Computed values

compound, theory, remark, elastic constant C33 [GPa], elastic constant C44 [GPa], elastic constant C66 [GPa]
galenobismutite (Bi2PbS4), revPBE, it relaxed far from the starting structure, 61.4, 21.6, 3.2